Calculated properties

At the DFT (r2SCAN) level, the (310) surface of Ga<sub>4</sub>Al<sub>2</sub>P<sub>4</sub>S<sub>3</sub> in Cmc2<sub>1</sub>, No. 36 shows a surface energy γ of 0.64 J/m².

At the DFT (r2SCAN) level, the (100) surface of La3CuAs2Te2 in Fdd2 shows a surface energy γ of 0.75 J/m².

At the r2SCAN+rVV10 level, the (110) surface of SeO<sub>2</sub> in P2<sub>1</sub>2<sub>1</sub>2<sub>1</sub>, No. 19 shows a surface energy γ of 0.27 J/m².

According to r2SCAN+rVV10, the (103) surface of MgCdSn<sub>2</sub>P<sub>4</sub> in I-4, No. 82 (remark: may be polar) has a surface energy γ of 0.96 J/m².

According to DFT (r2SCAN), the (101) surface of Be2PdO3 in P42/mmc has a surface energy γ of 1.29 J/m².

At the r2SCAN+rVV10 level, the (110) surface of Tl<sub>5</sub>SrTiTaSe<sub>8</sub> in P2, No. 3 (another cut) shows a surface energy γ of 0.33 J/m².

At the r2SCAN+rVV10 level, the (130) surface of BONH<sub>2</sub> in P2<sub>1</sub>2<sub>1</sub>2<sub>1</sub>, No. 19 shows a surface energy γ of 0.21 J/m².

According to DFT (r2SCAN), the (101) surface of ordered W<sub>0.5</sub>Mo<sub>0.5</sub>Si<sub>2</sub> in P4/mmm, No. 123 has a surface energy γ of 2.31 J/m².

According to DFT (r2SCAN), the (131) surface of Hf2IrAl3 in Ama2 has a surface energy γ of 2.13 J/m².

According to r2SCAN+rVV10, the (101) surface of TlNbSe3 in P212121 has a surface energy γ of 0.34 J/m².

At the DFT (r2SCAN) level, the (310) surface of MgAlSiP<sub>3</sub> in C222<sub>1</sub>, No. 20 shows a surface energy γ of 0.92 J/m².

According to DFT (r2SCAN), the (310) surface of Mn<sub>5</sub>Sc<sub>2</sub>S<sub>8</sub> in I4/mmm, No. 139 has a surface energy γ of 0.57 J/m².

At the DFT (r2SCAN) level, the (01-12) surface of SrMg<sub>2</sub>N<sub>2</sub> in P-3m1, No. 164 shows a surface energy γ of 1.05 J/m².

According to DFT (r2SCAN), the (116) surface of Fe<sub>8</sub>Co<sub>3</sub>Pt in I4/mmm, No. 139 has a surface energy γ of 2.45 J/m².

At the DFT (r2SCAN) level, the (010) surface of Mn<sub>2</sub>BeB in Amm2, No. 38 shows a surface energy γ of 2.36 J/m².

At the r2SCAN+rVV10 level, the (001) surface of CuI in C2/m, No. 12 shows a surface energy γ of 0.13 J/m².